First-principles data

crystal & symmetry & case & functional & remark & isotropic ²⁹Si hyperfine parameter A_iso [MHz] & silicon-29 dipolar hyperfine coupling constant (A∥ − A_iso)/2 [MHz] \\
\hline
4H-SiC & P63mc & vanadium (V, which isn't a vacancy) on Si's site next to interstitial C, 4H polytype, charge +2, spin 1/2, on the quasi-cubic site of Si, about Cs symmetry, nucleus: Si with 4 C at 1.86 to 1.92 Å, 3.55 Å from the atom with the most spin, mean of 2 alike & r2SCAN on HSE06 geometries & the isotropic part lacks core polarization & -64.5 & -6.07 \\
diamond cubic Si & Fd-3m & interstitial Cu, charge 0, spin 1/2, about Td symmetry, nucleus: Si with 4 Si at 2.36 Å, 7.09 Å from the atom with the most spin, mean of 12 alike & PBEsol on HSE06 geometries & probably depends on the cell's size; the isotropic part lacks core polarization & -2.05 & -0.20 \\